| Crystal | Space group | System | Functional | Calculated band gap [eV] |
|---|---|---|---|---|
| (110)-oriented Ta4Ti4W3 surface | C2/m | 13.4-Å-thick slab | HSE06 | 0.00 |
| SrCdSbBr | C2/m | - | HSE06 | 1.07 |